Simulation summary

With DFT (PBEsol), we obtain for ZrPdAg [#129] a density of states N(E) averaged over approximately EF ± 0.2 eV of 0.643 states/eV per atom, a Voigt–Reuss–Hill shear modulus of 44.38 GPa, an aggregate Young's modulus Y (VRH) of 119.8 GPa, an elastic stiffness c11 of 158.4 GPa, an elastic stiffness c12 of 132.8 GPa and an elastic stiffness c13 of 107.7 GPa.
With DFT (PBEsol), we obtain for KTlSi [#187] a density of states N(E) averaged over approximately EF ± 0.2 eV of 0.118 states/eV per atom, a Voigt–Reuss–Hill shear modulus of 16.13 GPa, an aggregate Young's modulus Y (VRH) of 40.03 GPa, an elastic stiffness c11 of 81.33 GPa, an elastic stiffness c12 of 29.18 GPa and an elastic stiffness c13 of 3.65 GPa.
With MN12-SX, we obtain for 4H-metallic silver [#194] ((0001) in-plane biaxial strain of +1%) a density of states N(E) averaged over approximately EF ± 0.2 eV of 0.244 states/eV per atom and a mean magnitude of the group velocity on the Fermi surface of 15.44 10⁵ m/s.
Calculations on L12 ZrAl3 [Pm-3m] with r2SCAN+SOC yield a density of states N(E) averaged over approximately EF ± 0.2 eV of 0.435 states/eV per atom and a mean magnitude of the group velocity on the Fermi surface of 7.428 10⁵ m/s.